First-principles data

formula & system & functional & remark & lowest eigenvalue of the elastic dipole tensor in charge state 0 (positive for lattice expansion) [eV] & second-largest principal component of the elastic dipole tensor for charge state 0 (positive if the defect expands the lattice) [eV] & elastic dipole tensor, max. principal value (q = 0, > 0 for expansion) [eV] \\
\hline
4H-silicon carbide & (N$_{\mathrm{C}}$ + N$_{\mathrm{C}}$) complex, most stable geometry for each charge state & HSE06 hybrid DFT & not checked against measurements & -8.2 & -3.8 & 8.9 \\